C₃H₇PO₂ in P1̄, No. 2 (at a pressure of 2 GPa) was studied in HSE06+D3, where its longest distance from H to its first shell of neighbours equals 1.407 Å and its change in volume equals -15.35 %.

LiH2I in P21/m (+1.5% biaxial strain in the (001) plane) was studied in rev-vdW-DF2, where its longest distance from H to its first shell of neighbours equals 0.766 Å and its strain normal to the (001) plane equals -2.338 %.

C₁₈H₄Cl₄As₄S₄ in P1̄, No. 2 (at a pressure of 0.5 GPa) was studied in r2SCAN+D3(BJ), where its longest distance from H to its first shell of neighbours equals 1.083 Å and its change in volume equals -3.786 %.

C₃H₃IN₂O₃ in P2₁/m, No. 11 (at a pressure of 4.5 GPa) was studied in r2SCAN+D3(BJ), where its longest distance from H to its first shell of neighbours equals 1.088 Å and its change in volume equals -19.45 %.

LiH4PCO3 in P21/c (-1.2% uniaxial strain along [010]) was studied in r2SCAN+D3(BJ), where its longest distance from H to its first shell of neighbours equals 1.090 Å and its mean transverse strain equals 0.379 %.

Within r2SCAN+D3(BJ), C₁₆H₈N₂ in P1̄, No. 2 (at a pressure of 1 GPa) is found to have a longest distance from H to its first shell of neighbours of 1.082 Å.

C₁₄H₁₄N₄O₆ in P1̄, No. 2 was studied in r2SCAN+D3(BJ), where its longest distance from H to its first shell of neighbours equals 1.117 Å.

Within HSE06+D3, naphthalene in P2₁/c, No. 14 (at a pressure of 1.5 GPa) is found to have a longest distance from H to its first shell of neighbours of 1.084 Å and a change in volume of -9.706 %.

C10H12N2O8S2 in P-1 (at 1 GPa) was studied in r2SCAN+D3(BJ), where its longest distance from H to its first shell of neighbours equals 1.080 Å and its change in volume equals -4.997 %.

C₉H₈INO₂S in P1̄, No. 2 (at a pressure of 3 GPa) was studied in r2SCAN+D3(BJ), where its longest distance from H to its first shell of neighbours equals 1.091 Å and its change in volume equals -14.52 %.

C9H7As3 in P-1 (at 2 GPa) was studied in r2SCAN+D3(BJ), where its longest distance from H to its first shell of neighbours equals 1.088 Å and its change in volume equals -15.35 %.

Within DFT-r2SCAN, C₄H₁₀Cl₂N₆O₄Zn in P2₁/c, No. 14 (at a pressure of 4 GPa) is found to have a longest distance from H to its first shell of neighbours of 1.023 Å.

Within r2SCAN+D3(BJ), C₈H₆N₂O₂Te₄ in P1̄, No. 2 (under biaxial strain of +1% in the (010) plane) is found to have a longest distance from H to its first shell of neighbours of 1.091 Å.

C₂H₈N₄O₃ in P2₁/c, No. 14 (at a pressure of 2 GPa) was studied in r2SCAN+D3(BJ), where its longest distance from H to its first shell of neighbours equals 1.032 Å and its change in volume equals -7.920 %.

Within r2SCAN+D3(BJ), C4H6Cl10Si4 in P-1 is found to have a longest distance from H to its first shell of neighbours of 1.101 Å.

Within HSE06+D3, C₁₀H₈N₆ in P2₁, No. 4 (at a pressure of 1.5 GPa) is found to have a longest distance from H to its first shell of neighbours of 1.083 Å and a change in volume of -9.443 %.